First-principles data

## oxygen vacancy in amorphous Ga–Zn–O (Ga:Zn = 5:1), sample #5, 174 atoms
HISS results
remark: a learned potential made the glass; not checked against measurements
transition level below conduction band (+2/0, between each charge's most stable site): 0.70 eV

## zincblende Ge0.5Si0.5, fluorine interstitial defect (F_i), modeled as ordered, q = -1 defects at 1E20/cm³, 300 K, single-mode relaxation-time approximation, no phonon scattering by electrons or holes
r2SCAN + T-matrix and Boltzmann transport results
remark: this method missed its lab check on dopants that give free carriers; the real, disordered material conducts heat much less well
phonon frequency (below which 50% of the heat is carried): 1.8 THz
phonon mean free path (below which 50% of the heat is carried): 890 nm

## the reaction CH3C(C)N* → CH3CC* + N* on Al/Ni-terminated NiAl(110)
harmonic transition-state theory on optB88-vdW//rev-vdW-DF2 results
remark: the same calculation in rev-vdW-DF2 missed its lab check on barriers
log10 of the forward rate constant in s⁻¹ (200 °C): 1.7
log10 of the forward rate constant in s⁻¹ (300 °C): 3.8
log10 of the forward rate constant in s⁻¹ (400 °C): 5.3
log10 of the backward rate constant in s⁻¹ (300 °C, per site at unit coverages): 2.5

## gas-phase reaction SiCl2(OH)2 → SiCl2(OH) + OH
a collision-limit estimate on r2SCAN-D4//PBE0-D3(BJ) results
remark: not checked against measurements
log10 of an upper bound on the high-pressure rate constant in s⁻¹ (200 °C): -39.2
log10 of an upper bound on the high-pressure rate constant in s⁻¹ (300 °C): -29.1
log10 of an upper bound on the high-pressure rate constant in s⁻¹ (400 °C): -22.0

## aqueous [Ru(NH3)3(H2O)3]³⁺ ion, octahedral structure, 2S + 1 = 2
ωB97M-V/SMD//B3LYP-D4 with no outer waters results
intrinsic atomic orbital charge on Ru: 1.33 e
mean intrinsic atomic orbital charge per ammonia ligand: 0.34 e
mean intrinsic atomic orbital charge per water ligand: 0.21 e
intrinsic atomic orbital charge on the most positive H: 0.452 e
spin population on Ru: 0.99

## β-Si3N4(0001) with 6.0 OH and 6.0 NH per nm², tricarbonyl(cycloheptatriene)molybdenum adsorbed, 1.50 nm² cell
r2SCAN+rVV10 results
remark: not checked against measurements; the slab has a lower form
molecular adsorption energy (negative if bound): -0.83 eV

## clean (100) surface of TiN, surface Ti atom (bonded to 5 N, and to O of the adsorbate; 0.1 Å below the adsorbate-free surface's top heavy atom) beside intact adsorbed BuOH, areal coverage of 0.86 per square nanometer
r2SCAN on r2SCAN+rVV10 geometries results
Bader charge of Ti (ground state): 1.87 e
Bader charge of Ti (with the core hole, counting its charge): 1.49 e

## MeNH2 adsorbed on bare Si(100), with buckled dimers (p(2×2)), undissociated, 0.85 molecules/nm²
r2SCAN+rVV10 results
remark: this method missed its lab check
adsorption energy (negative if bound): -1.92 eV

## atomic O adsorbed on a free sheet of graphene, surface concentration 0.77E14 cm-2
r2SCAN+rVV10 results
deformation energy of the surface: 0.86 eV
interaction energy of the deformed adsorbate and surface: -2.63 eV
nonlocal dispersion term of the adsorption energy: -0.08 eV
zero-point energy change on adsorption: 0.10 eV
highest harmonic wavenumber of the adsorbate: 1289 cm-1

## Ta (Im-3m, #229), Cu_i diffusion
PBEsol on r2SCAN geometries results
remark: the same calculation in r2SCAN missed its lab check
energy of the highest saddle above the substitutional guest: 3.09 eV

## single Rh adatom on the Rh_0.75Mn_0.25 surface alloy on Rh(111) (alloyed in the top layer only)
transition-state theory on RPBE with PBEsol's prefactor results
remark: not checked against measurements; the added element's arrangement is assumed; only a scale, as the barrier is under 3 kT
rate per path of hopping in the easiest direction (25 °C): 1e+11 s⁻¹
rate per path of hopping in the easiest direction (100 °C): 1.8e+11 s⁻¹
rate per path of hopping in the easiest direction (250 °C): 3.4e+11 s⁻¹
rate per path of hopping in the easiest direction (400 °C): 5e+11 s⁻¹

## amorphous SiO2 with 4.1 OH/nm², reaction O-[C3H9Si]* + HfCl4 → O-HfCl3* + [C3H9Si]Cl at a full inhibitor layer of (dimethylamino)trimethylsilane (bound by SiMe3(NMe2) + H* → SiC3H9* + C2H7N; 2.8 per nm²), less one molecule per cell,, 1.45 nm² surface unit cell, gas-phase pressure of 10 Pa
transition-state theory on optB88-vdW//r2SCAN+rVV10 results
remark: not checked against measurements; one patch of a glass that a learned potential made; the slab has a lower form; with estimated vibrations
log10 of the rate constant of the reaction from the adsorbed state in s⁻¹ (250 °C): -2.5

## gas-phase Fe(OH)2 fragmentation yielding Fe(OH) and OH
ωB97M-V//ωB97X-D3(BJ) results
remark: not checked against measurements; a ground state's spin is unsure
bond dissociation energy at 0 K: 4.67 eV

## α-PbO2-type TiO2 with 1 Zr substituted for Ti per 16 formula units, C2, fully optimized at zero pressure
r2SCAN+rVV10 results
remark: not checked against measurements; the α-PbO2-type cell's phonons weren't tested
shortest lattice constant: 4.567 Å
middle lattice constant: 4.904 Å
longest lattice constant: 5.509 Å
volume per formula unit: 30.85 Å³
largest displacement from an ideal site: 0.18 Å

## one Re atom on free-standing graphene with a six-atom hole (one ring) whose 6 rim atoms are replaced by N
r2SCAN+rVV10 results
remark: this method missed its lab check; a second code binds it more weakly
binding energy (at its deepest site, against the free atom, positive if bound): 4.47 eV

## amorphous Al2O3 with 7.2 OH/nm², reaction OH* + CF3COOH → O2CCF3* + H2O, 1.11 nm² surface unit cell, gas-phase pressure of 10 Pa
transition-state theory on HSE06-D3(BJ)//r2SCAN+rVV10 results
remark: r2SCAN+rVV10 missed its lab check on sticking probabilities; no saddle was found; one patch of a glass that a learned potential made; the slab has a lower form; with estimated vibrations
log10 of the net rate per site in s⁻¹, ignoring competing reactions (150 °C): 2.7
log10 of the net rate per site in s⁻¹, ignoring competing reactions (250 °C): 2.6
log10 of the net rate per site in s⁻¹, ignoring competing reactions (350 °C): 2.4
log10 of the net rate per site in s⁻¹, ignoring competing reactions (450 °C): 2.3

## amorphous In-Ga mixed oxide with a molar In-to-Ga ratio of 2:1, O atom (neighbours Ga at 1.84 Å (which has 4 O), In at 2.13 Å (5 O), In at 2.28 Å (5 O), In at 2.29 Å (6 O); 2.7 Å from the defect) at an O vacancy holding one H (charge +1; as H on metal; the missing O was bonded to 2 In and 1 Ga; nearest metals In at 2.0 Å, In at 2.1 Å, Ga at 2.8 Å, In at 3.1 Å and Ga at 3.2 Å)
DFT-r2SCAN results
remark: such values missed their lab check; a learned potential made the glass; includes a lasting rearrangement of the glass; the sign means little, as η is near 1
quadrupole coupling C_Q of ¹⁷O: 2.85 MHz
field-gradient asymmetry η: 0.92

## gas-phase reaction Y(SiH3)Cl2 → YCl2 + SiH3
a collision-limit estimate on ωB97M(2)//PBE0-D3(BJ) results
remark: not checked against measurements
log10 of an upper bound on the high-pressure rate constant in s⁻¹ (200 °C): -8.5
log10 of an upper bound on the high-pressure rate constant in s⁻¹ (300 °C): -4.1
log10 of an upper bound on the high-pressure rate constant in s⁻¹ (400 °C): -0.9

## amorphous In-Ga oxide (In:Ga = 1:1), O atom (neighbours Ga at 1.84 Å (which has 4 O), Ga at 1.89 Å (4 O), In at 2.23 Å (5 O); 2.31 Å from the defect) at interstitial H (charge -1; as H on metal; nearest metals Ga at 1.6 Å, In at 1.8 Å, Ga at 3.3 Å, In at 3.3 Å and In at 3.5 Å)
HSE06 ΔSCF on r2SCAN geometries results
remark: not checked against measurements; a learned potential made the glass; usually not the lowest form at this charge; includes a lasting rearrangement of the glass; without the cell's charged background, about 0.2 eV higher per unit of positive charge
core-level O 1s binding-energy shift (relative to its element's mean in the defect-free film): -0.23 eV

## the reaction Ti(C2H5)F3* → Ti(C2H4)F3* + H* on Al-terminated γ-TiAl(110)
RPBE//rev-vdW-DF2 results
remark: the barrier may be too low, as DFT didn't follow the whole path
activation barrier from the adsorbed reactant: 0.71 eV

## anatase-type TiO2, (101)-oriented single-domain C2/m film, biaxial misfit strain um = -0.5%, crystal axes of parent anatase, 0 K, fixed-strain boundary conditions
r2SCAN+rVV10 with PBEsol's Born charges and ε∞ results
remark: this method missed its lab check
permittivity between fields of ±1 MV/cm (normal to the film): 55.7
polarization induced by 1 MV/cm (normal to the film): 4.85 μC/cm²
energy density stored at 1 MV/cm (normal to the film): 2.40 J/cm³

## formation of NH2* and H* from NH3* on the Mo/N-terminated β-Mo2N(001) slab
harmonic transition-state theory on optB88-vdW//rev-vdW-DF2 results
remark: the same calculation in rev-vdW-DF2 missed its lab check on barriers
log10 of the backward rate constant in s⁻¹ (300 °C, per site at unit coverages): 1.9
log10 of the reaction probability per collision from the gas (300 °C): -0.6

## glassy In2O3, O atom (neighbours In at 2.01 Å (which has 6 O), In at 2.08 Å (5 O), In at 2.10 Å (5 O); 2.43 Å from the defect) at interstitial H (charge -1; as H on metal; nearest metals In at 1.8 Å, In at 1.9 Å, In at 3.2 Å, In at 3.3 Å and In at 3.4 Å)
LAK on r2SCAN geometries results
remark: such values missed their lab check; a learned potential made the glass; usually not the lowest form at this charge; includes a lasting rearrangement of the glass
quadrupole coupling C_Q of ¹⁷O: 3.82 MHz
field-gradient asymmetry η: 0.20

## clean Ru(0001), reaction HfCpCl3 → Hf(C5H5)Cl2* + Cl* (HfCpCl3 = trichloro(cyclopentadienyl)hafnium), cell footprint 1.01 nm²
optB88-vdW//r2SCAN+rVV10 results
remark: r2SCAN+rVV10 missed its lab check on barriers
transition-state energy (relative to the separated reactants): -2.28 eV

## the reaction CH3C(CH2)CH3* → CH3C(CH2)CH2* + H* on Mo(111)
harmonic transition-state theory on optB88-vdW//rev-vdW-DF2 results
remark: the same calculation in rev-vdW-DF2 missed its lab check on barriers
log10 of the forward rate constant in s⁻¹ (200 °C): 11.4
log10 of the forward rate constant in s⁻¹ (300 °C): 11.7
log10 of the forward rate constant in s⁻¹ (400 °C): 11.9
log10 of the backward rate constant in s⁻¹ (300 °C, per site at unit coverages): 6.8
log10 of the reaction probability per collision from the gas (300 °C): 0.0

## gas-phase dissociation BH2(OEt) → BH(OEt) + H
B2GP-PLYP-D3(BJ)//ωB97X-D3(BJ) results
remark: not checked against measurements
bond dissociation energy at 0 K: 4.35 eV

## intermediate complex in the gas-phase oxidative addition reaction of Pt(CH3)2 with Si2H6 yielding Pt(SiH3)2(CH3)2, in the singlet state, with the new bonds and those yet to be cleaved
ωB97X-D3(BJ) results
Si-Si distance (bond that the reaction breaks): 2.29 Å
Si-Si Mayer bond order (bond that the reaction breaks): 0.97
Pt-Si distance (bond that the reaction forms): 2.47 Å

## one F atom replacing one O atom in amorphous In-Ga-Zn oxide (In:Ga:Zn atomic ratio 2:1:3), charge -1, as a fluoride ion, with two electrons trapped near it, with F bonded to Zn at 1.93 Å, Zn at 2.05 Å, In at 2.27 Å
DFT-r2SCAN results
remark: a learned potential made the glass; in a larger cell the conduction band may take its electrons
highest harmonic wavenumber of the defect's atoms, with the host held: 452 cm-1
Bader charge of that F: -0.79 e

## clean W(110), reaction [C3H7O]* + Hf(NMe2)4 → NMe2* + [C3H7O]Hf(NMe2)3 (Hf(NMe2)4 = tetrakis(dimethylamido)hafnium) at a full inhibitor layer of isopropanol (bound by iPrOH → C3H7O* + ½ H2; 4.0 per nm²), less one molecule per cell,, cell footprint 1.48 nm²
rev-vdW-DF2//r2SCAN+rVV10 results
remark: not checked against measurements
reaction energy (from the separated reactants to the adsorbed products): -0.47 eV
reaction energy (from the separated reactants to the separated products): -0.17 eV

## Ge-doped rutile TiO2 (4 Ge replacing Ti in 8 formula units), quasi-random site occupation (one cell), zero-stress geometry
r2SCAN+rVV10 results
remark: not checked against measurements
energy relative to 0.5 rutile TiO2 + 0.5 rutile GeO2: 71.1 meV per formula unit

## the gas-phase ion-pair formation e⁻ + ZnH → Zn⁺ + H⁻ + e⁻
PBE0-D3(BJ)//ωB97X-D3(BJ) results
remark: not checked against measurements
thermochemical threshold energy at 0 K: 9.62 eV

## CH3CHO* → CH3CO* + H* step on the Si-terminated IrSi(011) slab (axes b < a < c)
r2SCAN+rVV10//rev-vdW-DF2 results
remark: the same calculation in rev-vdW-DF2 missed its lab check
activation barrier from the adsorbed reactant: 0.59 eV
energy of the transition state relative to the gas-phase reactant: -1.39 eV